{"formula": "β-Si3N4(0001) slab with surface densities of 6.0 nm⁻² for Cl and 6.0 nm⁻² for NH", "case": "reaction N-H* + RuCp2 → N-Ru(C5H5)* + CpH (RuCp2 = bis(cyclopentadienyl)ruthenium), 10 Pa gas pressure, 1.50 nm² cell", "xc": "transition-state theory on r²SCAN+rVV10", "remark": "this method missed its lab check on sticking probabilities; a higher saddle may lie on the way", "Arrhenius activation energy of the reaction from the adsorbed state at 250 °C [eV]": 4.73, "log10 of the pre-exponential factor for the reaction from the adsorbed state in s⁻¹ at 250 °C": 12.7, "log10[k(250 °C)/s⁻¹] for the adsorbed precursor state reacting": -32.9, "log10 of the reaction probability at 250 °C": -45.9}
{"formula": "bare Ru(10-10) surface", "case": "reaction [C6H5N]H* + Hf(NMe2)4 → [C6H5N]Hf(NMe2)3* + HNMe2 (Hf(NMe2)4 = tetrakis(dimethylamido)hafnium) at a full inhibitor layer of aniline (bound by aniline → C6H6N* + ½ H2; 3.3 per nm²), 10 Pa gas pressure, 0.92 nm² cell", "xc": "transition-state theory on r²SCAN+rVV10", "remark": "not checked against measurements; crowded by its periodic images; r2SCAN+rVV10's magnetism here may be an artefact; with estimated vibrations", "Arrhenius activation energy of the reaction from the adsorbed state at 250 °C [eV]": 1.44, "log10 of the pre-exponential factor for the reaction from the adsorbed state in s⁻¹ at 250 °C": 8.4, "log10[k(250 °C)/s⁻¹] for the adsorbed precursor state reacting": -5.5}
{"formula": "Si(100)-(2×1):NH2,H (one pair per dimer, NH2 confined to one side of the dimer row)", "case": "reaction N-H* + MoO2Cl2 → N-MoO2Cl* + HCl at a full inhibitor layer of butanethiol (bound by BuSH + NH2* → C4H9S* + NH3; 3.4 per nm²), less one molecule per cell,, 10 Pa gas pressure, 1.18 nm² cell", "xc": "transition-state theory on r²SCAN+rVV10", "remark": "not checked against measurements; an unconfirmed saddle; with estimated vibrations", "Arrhenius activation energy of the reaction from the adsorbed state at 400 °C [eV]": 1.36, "log10 of the pre-exponential factor for the reaction from the adsorbed state in s⁻¹ at 400 °C": 13.2, "log10[k(400 °C)/s⁻¹] for the adsorbed precursor state reacting": 3.0, "log10 of the reaction probability at 400 °C": -6.2}
{"formula": "amorphous HfO2 with 6.7 OH per nm²", "case": "reaction O-H* + HfCpCl3 → O-Hf(C5H5)Cl2* + HCl (HfCpCl3 = trichloro(cyclopentadienyl)hafnium) at a full inhibitor layer of butanethiol (bound by BuSH + OH* → C4H9S* + H2O; 3.3 per nm²), less one molecule per cell,, 1.19 nm² cell, gas at 10 Pa", "xc": "transition-state theory on optB88-vdW//r²SCAN+rVV10", "remark": "not checked against measurements; one patch of a glass that a learned potential made; with estimated vibrations", "Arrhenius activation energy of the reaction from the adsorbed state at 250 °C [eV]": 0.79, "log10[k(250 °C)/s⁻¹] for the adsorbed precursor state reacting": 5.5, "log k_b (base 10, backward reaction, s⁻¹) at 250 °C": 10.1, "Arrhenius activation energy for desorption of the gaseous product at 250 °C [eV]": 0.32, "250 °C desorption rate constant of the gaseous product, as log10(k/s⁻¹)": 12.1, "log10 of the reaction probability at 250 °C": 0.0}
{"formula": "bare W(110) surface", "case": "reaction [C6H5N]H* + HfCp(OMe)3 → [C6H5N]Hf(C5H5)(OMe)2* + MeOH (HfCp(OMe)3 = (cyclopentadienyl)trimethoxohafnium) at a full inhibitor layer of aniline (bound by aniline → C6H6N* + ½ H2; 2.7 per nm²), 10 Pa gas pressure, 1.48 nm² cell", "xc": "transition-state theory on r²SCAN+rVV10", "remark": "not checked against measurements; with estimated vibrations", "Arrhenius activation energy of the reaction from the adsorbed state at 250 °C [eV]": 0.67, "log10 of the pre-exponential factor for the reaction from the adsorbed state in s⁻¹ at 250 °C": 7.1, "log10[k(250 °C)/s⁻¹] for the adsorbed precursor state reacting": 0.6, "log k_b (base 10, backward reaction, s⁻¹) at 250 °C": 10.8, "log10 of the reaction probability at 250 °C": -10.0}
{"formula": "bare TiN(100)", "case": "reaction C8H10N* + H2 → PhNMe2 + H* at a full inhibitor layer of N,N-dimethylaniline (bound by PhNMe2 → C8H10N* + ½ H2; 2.2 per nm²), 1.78 nm² cell, gas at 10 Pa", "xc": "transition-state theory on rev-vdW-DF2//r²SCAN+rVV10", "remark": "r2SCAN+rVV10 missed its lab check on layers' densities and losses", "Arrhenius activation energy of the reaction from the adsorbed state at 250 °C [eV]": 0.67, "log10[k(250 °C)/s⁻¹] for the adsorbed precursor state reacting": 3.5, "log k_b (base 10, backward reaction, s⁻¹) at 250 °C": 5.6, "Arrhenius activation energy for desorption of the gaseous product at 250 °C [eV]": 1.23, "250 °C desorption rate constant of the gaseous product, as log10(k/s⁻¹)": 7.3, "log10 of the reaction probability at 250 °C": -9.3}
{"formula": "fluorine-functionalized amorphous Al2O3 at a coverage of 7.2 F/nm²", "case": "reaction Hf(NEtMe)4 → Hf(NEtMe)3* + NEtMe* (Hf(NEtMe)4 = tetrakis(ethylmethylamido)hafnium), 10 Pa gas pressure, 2.22 nm² cell", "xc": "transition-state theory on HSE06-D3(BJ)//r²SCAN+rVV10", "remark": "r2SCAN+rVV10 missed its lab check on sticking probabilities; includes a rearrangement of the surface; one patch of a glass that a learned potential made; the slab has a lower form", "Arrhenius activation energy of the reaction from the adsorbed state at 250 °C [eV]": 0.77, "log10[k(250 °C)/s⁻¹] for the adsorbed precursor state reacting": 5.3}
{"formula": "bare Cu(111) surface", "case": "reaction [C3H7O]* + HfCp(NMe2)3 → NMe2* + [C3H7O]Hf(C5H5)(NMe2)2 (HfCp(NMe2)3 = (cyclopentadienyl)tris(dimethylamido)hafnium) at a full inhibitor layer of isopropanol (bound by iPrOH → C3H7O* + ½ H2; 3.4 per nm²), less one molecule per cell,, 10 Pa gas pressure, 1.48 nm² cell", "xc": "transition-state theory on optB88-vdW//r²SCAN+rVV10", "remark": "not checked against measurements; a lower path may exist; with estimated vibrations", "Arrhenius activation energy of the reaction from the adsorbed state at 250 °C [eV]": 1.68, "log10[k(250 °C)/s⁻¹] for the adsorbed precursor state reacting": -6.4, "log k_b (base 10, backward reaction, s⁻¹) at 250 °C": -1.8, "log10 of the reaction probability at 250 °C": -14.2}
{"formula": "uncovered cubic TaN(100) in a distorted form", "case": "reaction Ru(chd)(CO)3 → C9H7O3Ru* + H* (by C-H scission, on the surface's metal atoms; Ru(chd)(CO)3 = tricarbonyl(1,3-cyclohexadiene)ruthenium), 10 Pa gas pressure, 1.54 nm² cell", "xc": "transition-state theory on r²SCAN+rVV10", "remark": "this method missed its lab check on sticking probabilities; a structure isn't fully relaxed; other bonds change too; the ideal slab's distortion is peculiar to this cell", "Arrhenius activation energy of the reaction from the adsorbed state at 250 °C [eV]": 1.20, "log10 of the pre-exponential factor for the reaction from the adsorbed state in s⁻¹ at 250 °C": 13.2, "log10[k(250 °C)/s⁻¹] for the adsorbed precursor state reacting": 1.6, "log10 of the reaction probability at 250 °C": 0.0}
{"formula": "Ge(100)-(2×1) with H-Ge-Ge-H surface dimers (one H per dimer atom)", "case": "reaction PH2(tBu) → PH(tBu)* + H* (PH2(tBu) = (tert-butyl)phosphine), 10 Pa gas pressure, 1.28 nm² cell", "xc": "transition-state theory on HSE06-D3(BJ)//r²SCAN+rVV10", "remark": "r2SCAN+rVV10 missed its lab check on sticking probabilities", "Arrhenius activation energy of the reaction from the adsorbed state at 250 °C [eV]": 1.07, "log10[k(250 °C)/s⁻¹] for the adsorbed precursor state reacting": 1.6, "log k_b (base 10, backward reaction, s⁻¹) at 250 °C": 2.3, "log10 of the site-normalised forward rate (s⁻¹) at 250 °C, reverse step neglected": -6.7}
{"formula": "amorphous SiO2 with 4.1 OH per nm²", "case": "reaction O-H* + NiCp2 → O-Ni(C5H5)* + CpH (NiCp2 = bis(cyclopentadienyl)nickel), 1.45 nm² cell, gas at 10 Pa", "xc": "transition-state theory on optB88-vdW//r²SCAN+rVV10", "remark": "r2SCAN+rVV10 missed its lab check on sticking probabilities; one patch of a glass that a learned potential made; the adsorbed and transition states count from slightly different forms of the surface; the reference surface relaxed to a lower form; the slab has a lower form", "Arrhenius activation energy of the reaction from the adsorbed state at 250 °C [eV]": 0.90, "log10[k(250 °C)/s⁻¹] for the adsorbed precursor state reacting": 3.7}
{"formula": "OH-terminated a-MoO3 (4.1 OH/nm²) as a model for molybdenum native oxide", "case": "reaction O-H* + MoCl5 → O-MoCl4* + HCl at a full inhibitor layer of bis(dimethylamino)dimethylsilane (bound by SiMe2(NMe2)2 + H* → SiC4H12N* + C2H7N; 2.0 per nm²), less one molecule per cell,, 10 Pa gas pressure, 1.46 nm² cell", "xc": "transition-state theory on rev-vdW-DF2//r²SCAN+rVV10", "remark": "not checked against measurements; from a constrained structure, not a true saddle; one patch of a glass that a learned potential made; the reference layer relaxed to a lower form; the top may be a constrained point on the way into the layer; with estimated vibrations", "Arrhenius activation energy of the reaction from the adsorbed state at 400 °C [eV]": 0.47, "log10[k(400 °C)/s⁻¹] for the adsorbed precursor state reacting": 9.7, "log k_b (base 10, backward reaction, s⁻¹) at 400 °C": 11.7, "log10 of the reaction probability at 400 °C": 0.0}
{"formula": "Co(0001) with 1 ML of H in fcc hollow sites", "case": "reaction Ru(EtCp)2 → C14H17Ru* + H* (by C-H scission; Ru(EtCp)2 = bis(ethylcyclopentadienyl)ruthenium), 10 Pa gas pressure, 0.84 nm² cell", "xc": "transition-state theory on r²SCAN+rVV10", "remark": "this method missed its lab check on sticking probabilities; another reaction may be faster; crowded by its periodic images", "Arrhenius activation energy of the reaction from the adsorbed state at 250 °C [eV]": 1.85, "log10 of the pre-exponential factor for the reaction from the adsorbed state in s⁻¹ at 250 °C": 12.6, "log10[k(250 °C)/s⁻¹] for the adsorbed precursor state reacting": -5.2, "log k_b (base 10, backward reaction, s⁻¹) at 250 °C": 13.0, "log10 of the reaction probability at 250 °C": -14.1}
{"formula": "bare Mo(110) surface", "case": "reaction [C6H5N]H* + Ta(NtBu)(NMe2)3 → [C6H5N]Ta(NtBu)(NMe2)2* + HNMe2 (Ta(NtBu)(NMe2)3 = (tert-butylimido)tris(dimethylamido)tantalum) at a full inhibitor layer of aniline (bound by aniline → C6H6N* + ½ H2; 2.6 per nm²), 10 Pa gas pressure, 1.54 nm² cell", "xc": "transition-state theory on r²SCAN+rVV10", "remark": "not checked against measurements; with estimated vibrations", "Arrhenius activation energy of the reaction from the adsorbed state at 250 °C [eV]": 1.29, "log10 of the pre-exponential factor for the reaction from the adsorbed state in s⁻¹ at 250 °C": 9.7, "log10[k(250 °C)/s⁻¹] for the adsorbed precursor state reacting": -2.7, "log k_b (base 10, backward reaction, s⁻¹) at 250 °C": 4.7, "log10 of the reaction probability at 250 °C": -14.5}
{"formula": "(0001)-oriented hexagonal La2O3 with a hydroxyl-terminated surface carrying 10.0 OH sites per nm²", "case": "reaction [C4H9S]* + Hf(NMe2)4 → NMe2* + [C4H9S]Hf(NMe2)3 (Hf(NMe2)4 = tetrakis(dimethylamido)hafnium) at a full inhibitor layer of butanethiol (bound by BuSH + OH* → C4H9S* + H2O; 5.8 per nm²), 10 Pa gas pressure, 1.20 nm² cell", "xc": "transition-state theory on ωB97M-V//r²SCAN+rVV10", "remark": "not checked against measurements; from a constrained structure, not a true saddle; the slab has a lower form; the surface has many forms, and lower ones may exist; with estimated vibrations", "Arrhenius activation energy of the reaction from the adsorbed state at 250 °C [eV]": 9.06, "log10[k(250 °C)/s⁻¹] for the adsorbed precursor state reacting": -80.1, "log10 of the reaction probability at 250 °C": -93.6}